Calculated properties

SevenNet-l3i5 (machine-learned potential) run on CdGePBi (space group R3m) finished: E_f = 0.03 eV atom⁻¹
EAM (force field) run on Fe2PtNi (space group Pmmm), +1.5% biaxial strain in the (010) plane finished: volume per atom = 11.8 Å³/atom
MACE-MPA-0 (machine-learned potential) run on hafnium niobium oxide Hf3NbO8 (space group P-4m2) finished: volume per atom = 11.2 Å³/atom
GGA-PBE run on Sc5In2N7 (space group I4/mmm), -2% biaxial strain in the (110) plane finished: energy relative to the unstrained structure = 12.01 meV/atom, direction-averaged in-plane stress σip (positive for tension) = -8.228 GPa
MACE-MPA-0 (machine-learned potential) run on TiSiO4 (space group P-421m) finished: bulk modulus = 249 GPa
rigid-ion Morse (force field) run on magnesium zinc oxide MgZnO2 (space group P3m1) finished: ΔE relative to Cm = 0.79 meV/atom
GGA-PBE run on chromium nitride CrN (space group I4/mmm), under 10 GPa (remark: doubtful) finished: electronic density of states near the Fermi level (within about 0.4 eV) = 0.565 states/eV per atom
PBE+D3(BJ) run on GaS, sheet finished: ionisation energy = 6.36 eV
GGA-PBEsol run on Ni2In3 (space group P-3m1), at 16 GPa finished: electronic density of states near the Fermi level (within about 0.2 eV) = 0.296 states/eV per atom
PET-OMat-S (machine-learned potential) run on RbVFeO6 (space group Imma) (remark: without LO-TO splitting) finished: maximum zone-center phonon frequency (no LO-TO splitting) = 721 cm⁻¹
PET-OMAD-S (machine-learned potential) run on rubidium lanthanum sulfide RbLaS2 (space group R-3m), biaxial ε∥ = -1.2%, (10-10) plane finished: energy relative to the unstrained structure = 1.531 meV/atom, direction-averaged in-plane stress σip (positive for tension) = -0.746 GPa
HSE run on aluminum indium nitride AlInN2 (space group Cm), biaxial ε∥ = -0.75%, (001) plane finished: computed E_gap = 2.36 eV; vs measured: Al0.5In0.5N (alloy, wurtzite, P63mc): optical gap 2.56 eV (film, sputtered on sapphire, degenerate n-type 10^20-10^21 cm-3, Burstein-Moss shifted)
GGA-PBEsol run on calcium lead fluoride CaPbF4 (space group R-3m), biaxial ε∥ = -2%, (0001) plane finished: static εr = 14.6
GGA-PBE run on Li2PbIn intermetallic (space group I4/mmm) finished: volume per atom = 21.3 Å³/atom
MACE-MPA-0 (machine-learned potential) run on PbGe3S2Se2 (space group Imm2) finished: volume per atom = 25.4 Å³/atom
PBE+D3(BJ) run on NaBiO2 (space group P4mm) (remark: doubtful) finished: reciprocal of the direction-averaged inverse hole effective mass = 1.606 m_0